monoclinic Cu2SnS3 (010), 17.1 Å film by GGA-PBEsol (remark: doubtful: the gap is so narrow that the bands may be crossed or inverted) => calculated minimum direct band gap 0.028 eV
Cr3TaCN3 in P3m1, substitutional phosphorus on the carbon site, 1 in 4 by GGA-PBEsol (remark: doubtful) => largest single-site spin moment (m_max) 0.000 μ_B
La2Y2Lu2O9 in P3m1 by HSE06@PBE => calculated widest DOS gap near the Fermi level EF 5.515 eV, calculated E_LUMO − E_HOMO 5.515 eV
ScGa3O6 in R3 by GGA-PBEsol => V/N 10.3 A^3/atom
SiC in Imm2, substitutional aluminum on the silicon site, under -3% of biaxial strain in the (110) plane, 1 in 16 by GGA-PBEsol => unit-cell edge length a 2.990 Å, lattice constant b 3.140 Å, lattice parameter c 4.228 Å, average distance from the dopant site to its 4 nearest neighbors 1.949 Å, relative change in volume per atom 0.743 %
B2 NiMn in Pm-3m, (110) surface, 8.1 Å film by GGA-PBEsol => surface energy σ 2.01 J/m^2
Si3C2Ge in Imm2, (100) surface, 4.8 Å film by GGA-PBEsol => average nearest-neighbor distance ⟨dNN⟩ 1.946 Å, extent of the slab's atomic coordinates along the surface normal 4.488 Å, separation of the closest pair of atoms 1.808 Å
RhCo in P-6m2 by PET-OMat-S (machine-learned potential) => ΔHf 0.04 eV/atom
In5P2As2Sb (100) in I-4m2, 8.6 Å film by GGA-PBE => IP 4.59 eV
Ti2PdZn in P4/mmm, neutral Zn-on-Ti antisite, under +2% of biaxial strain in the (001) plane, 32-atom cell, from the pure elements by SevenNet-l3i5 (machine-learned potential) => ΔEf -0.18 eV
Ti2CN in Pmm2, neutral carbon-on-nitrogen antisite defect, 32-atom cell, from the pure elements by GGA-PBE => ΔEf 2.32 eV
InGaAl2N4 (100) in I-4, 6.8 Å film by PBE0@PBE => conduction band minimum below the vacuum level 4.04 eV
Pd4Ni2Ge3 in Amm2 by TPSS (remark: doubtful: it includes the strain energy of another functional's geometry) => ΔHf -0.49 eV/atom
Ti2CoNiSi8 in Cmmm by GGA-PBEsol => density of states within about 0.4 eV of the Fermi energy 0.384 states/eV per atom
NbW2ReS8 in Pmm2 by r²SCAN+D3(BJ) => ΔHf -0.93 eV/atom
B1 LaAs (110), 10.9 Å film by GGA-PBE => surface energy σ 1.11 J/m^2
delafossite AgInO2 in R-3m, substitutional magnesium on the indium site, 25% Mg by GGA-PBEsol => calculated widest DOS gap near the Fermi level EF 0.965 eV, calculated E_LUMO − E_HOMO 0.000 eV [lab value: undoped AgInO2 (R-3m): band gap 2.0 eV]
GeSi2N4 (010) in P21/m, 4.4 Å film by GGA-PBE => IP 5.89 eV
Be3CdO4 in Pm, substitutional indium on the cadmium site, 1 in 4 by r²SCAN (remark: doubtful: it includes the strain energy of another functional's geometry) => energy of substitution 0.52 eV
ZrSiC2 (11-20) in R3m, 9.9 Å film by HSE06@PBE => conduction band minimum below the vacuum level 2.49 eV
Ag2NiSn (100) in P4/nmm, 8.4 Å film by GGA-PBE (remark: doubtful: it includes the strain energy of another functional's geometry) => surface energy σ 0.78 J/m^2
TaZrS4 in P2/m, neutral vacancy on the tantalum sublattice, 24-atom cell, from the pure elements by r²SCAN+D3(BJ) => ΔEf 4.52 eV
Na2BrF (110) in P4/mmm, 8.4 Å film by rSCAN (remark: doubtful: it includes the strain energy of another functional's geometry) => surface energy σ -0.01 J/m^2
D019 Ni3Sn (0001), 4.2 Å film by LDA => surface energy σ 1.75 J/m^2